Task: estimate the r²SCAN+rVV10 result for monoclinic FeSnSe3 (P21/m, monoclinic) (remark: the magnetic order is undecided).
Answer: largest atomic moment 3.24 μB, magnetisation 0.00 T, size of the spin polarisation at Fermi level 0.00 % and lead of parallel spins over the best other order -243 meV per magnetic atom

Q: What does r²SCAN+rVV10 give for triclinic CuHg3AlO5 (P1, triclinic)?
A: The largest atomic moment is 0.61 μB, the magnetisation is 0.00 T and the lead of parallel spins over the best other order is -20 meV per magnetic atom.

Task: estimate the the learned potential PET-MAD, at its own relaxed structure and not DFT's result for orthorhombic Sr3La2As4 (Pnma, orthorhombic).
Answer: volume in a learned potential, at its own relaxed structure 29.48 Å³ per atom, formation energy in a learned potential, at its own relaxed structures -1.520 eV per atom and energy above rivals in a learned potential, at its own relaxed structures 58 meV per atom

Q: What does r²SCAN+U give for TiNb2O5 (Cc)?
A: The volume is 11.4 Å³ per atom.